Crystal; System; Functional; Remark; Result
isolated slab with 8 metal-atom layers built from bulk ferroelectric Pca21 ZrO2 in the (001) orientation; polar axis: c, in-plane lattice: relaxed, areas: as cut, surfaces: bare, face labels: by as-cut polarization; r2SCAN+rVV10; "not checked against measurements; the film left that phase as it relaxed, and what it became depends on the search"; "mean bond length in cation layer 7 (counted from the polarization's positive face) 2.120 Å; mean bond length in cation layer 8 (counted from the polarization's positive face) 2.060 Å"
isolated slab with 12 metal-atom layers built from bulk ferroelectric Pca21 Hf0.5Zr0.5O2 in the (011) orientation; P ∥ c, alt. Hf/Zr planes, F⁻ ads. on (+) face, O swapped for F on (−) face, 1 each per 37 Å²; r2SCAN+rVV10; not checked against measurements; "mean bond length in cation layer 7 (counted from the polarization's positive face) 2.140 Å; mean bond length in cation layer 8 (counted from the polarization's positive face) 2.140 Å; mean bond length in cation layer 9 (counted from the polarization's positive face) 2.139 Å; mean bond length in cation layer 10 (counted from the polarization's positive face) 2.137 Å; mean bond length in cation layer 11 (counted from the polarization's positive face) 2.142 Å; mean bond length in cation layer 12 (counted from the polarization's positive face) 2.080 Å"
a free-standing (011) film of 8 cation layers cut from polar orthorhombic (Pca21) HfO2; polar axis c, with 4 H2O taken up on each face per 37 Å² cell; r2SCAN+rVV10; not checked against measurements; "mean bond length in cation layer 7 (counted from the polarization's positive face) 2.120 Å; mean bond length in cation layer 8 (counted from the polarization's positive face) 2.117 Å"
freestanding MgO thin film with (210) surfaces and 16 cation layers derived from the Fm-3m rocksalt structure; 2×1 lateral supercell (A = 39 Å²), top and bottom surfaces each carrying 4 H2O; r2SCAN+rVV10; not checked against measurements; "mean bond length in cation layer 7 (counted from the surface, mean of both faces) 2.092 Å; mean bond length in cation layer 8 (counted from the surface, mean of both faces) 2.094 Å"